DFT results

Compound & Symmetry & Case & Method & Mean electron mass [m_e] \\
\hline
rhombohedral GaZnYO4 & R3m & - & DFT-PBEsol & 0.34 \\
tetragonal Ti2SrBaO6 & I4mm & +4.5% uniaxial strain along [100], other dimensions held & DFT-PBEsol & 0.60 \\